{"formula": "Zr2Ti2GeSi", "sg": "P4mm, #99", "xc": "rVV10", "cell volume per atom [Å3/atom]": 18.2}
{"formula": "BaLaZn4", "sg": "P6/mmm, #191", "xc": "SG4", "remark": "without LO-TO splitting", "highest-frequency Γ mode without LO–TO splitting [cm-1]": 159}
{"formula": "K4Na2AsP", "sg": "P-6m2", "xc": "r2SCAN", "cell volume per atom [Å3/atom]": 31.3}
{"formula": "CsAgTe", "sg": "P63/mmc, #194", "xc": "WC", "cell volume per atom [Å3/atom]": 36.0}
{"formula": "La2PtCuC", "sg": "P4/mmm, #123", "xc": "SevenNet-0 (machine-learned potential)", "C44 [GPa]": 2.75, "Poisson's ratio νH in the Hill approximation": 0.400, "polycrystalline longitudinal sound velocity [km/s]": 3.292, "polycrystalline transverse sound velocity [km/s]": 1.343, "Debye characteristic temperature from elastic data [K]": 159.9}
{"formula": "Ca2CdZnTe2Se2", "sg": "Pmm2, #25", "xc": "r2SCAN", "remark": "doubtful", "directionally averaged hole effective mass (harmonic mean) [m_e]": 1.379}
{"formula": "AuAlS2", "sg": "C2, #5", "xc": "PET-OMAD-S (machine-learned potential)", "enthalpy of formation [eV per atom]": -0.65}
{"formula": "NaZn2AlS4", "sg": "I-42m, #121", "xc": "r2SCAN", "remark": "doubtful", "directionally averaged hole effective mass (harmonic mean) [m_e]": 0.603}
{"formula": "ZrPtCoZn", "sg": "I-4m2, #119", "xc": "MS-B86bl", "magnetic moment [Bohr magnetons per atom]": 0.26}
{"formula": "β-NiAl", "case": "shear strain of +6.75% between the [001] and [110] directions", "xc": "EAM (force field)", "remark": "without LO-TO splitting", "highest-frequency Γ mode without LO–TO splitting [cm-1]": 366}
{"formula": "YNbSe4", "sg": "C2/c, #15", "case": "+2% biaxial strain parallel to (010)", "xc": "PBEsol", "lowest optical-branch frequency at the BZ center (negative for an imaginary mode) [cm-1]": 45.90}
{"formula": "ScInS2", "sg": "P63/mmc", "xc": "PBEsol", "polycrystalline transverse sound velocity [km/s]": 2.773, "Debye characteristic temperature from elastic data [K]": 329.9}
{"formula": "SrHg2In2", "sg": "I4/mmm, #139", "xc": "PBEsol", "computed energy band gap [eV]": 0.00}
{"formula": "ScAgGa2", "sg": "P4/mmm, #123", "xc": "r2SCAN", "computed energy band gap [eV]": 0.00}
{"formula": "Na2LiInBr2Cl4", "sg": "P1", "case": "+1.6% uniaxial strain along [100], other dimensions held", "xc": "PET-OMat-S (machine-learned potential)", "strain energy [meV atom⁻¹]": 0.690, "uniaxial stress (tension positive) [GPa]": 0.491}
{"formula": "K3H2F", "sg": "P-3m1, #164", "xc": "WC", "remark": "doubtful", "directionally averaged hole effective mass (harmonic mean) [m_e]": 2.499}
{"formula": "CsRbAu2Cl2F4", "sg": "Cm", "xc": "PBEsol", "static dielectric constant": 5.5}
{"formula": "Ba2MgS3", "sg": "Immm, #71", "xc": "WC", "remark": "doubtful: it includes the strain energy of another functional's geometry", "enthalpy of formation [eV per atom]": -1.78}
{"formula": "TaOsRh2", "sg": "P4/mmm, #123", "xc": "HSE06", "computed energy band gap [eV]": 0.00}
{"formula": "NaTlSe2", "sg": "P-6m2, #187", "xc": "SCAN+rVV10", "enthalpy of formation [eV per atom]": -0.62}
{"formula": "ScGaZnO4", "sg": "R3m, #160", "case": "+0.75% biaxial strain parallel to (0001)", "xc": "PBEsol", "strain energy [meV atom⁻¹]": 1.134, "mean in-plane stress σ∥ (positive = tensile) [GPa]": 2.145}
{"formula": "PdSnSeS2", "sg": "C2/m, #12", "xc": "r2SCAN+rVV10", "lattice constant a [angstrom]": 14.88, "length of lattice vector b [angstrom]": 3.642, "cell parameter along the c axis [angstrom]": 9.530, "calculated density [g/cm³]": 5.011, "mean nearest-neighbour distance [angstrom]": 2.397, "angle between the a and c axes of the conventional cell [deg]": 109.1}
{"formula": "Mo3WO12", "sg": "P1, #1", "case": "-3% biaxial strain parallel to (001)", "xc": "HISS+SOC", "computed energy band gap [eV]": 3.63}
{"formula": "LaAlTa2O8", "sg": "Cmmm, #65", "xc": "HSE06", "enthalpy of formation [eV per atom]": -3.06}